[PBE0] RbIF (I4/mmm), same cell size and shape as CsIF: computed bandgap energy = 3.3 eV
[PBEsol] Ni₂MgO₄ (Cmcm), same cell size and shape as MgTi₂O₄: net magnetization = 0.3 μ_B/atom
[HSE06] O3-ScNaO₂ (R3̄m): computed bandgap energy = 5.8 eV
[PBEsol] Cs2ScI5 (P4/mmm) (remark: doubtful): m_e* = 2.26 m0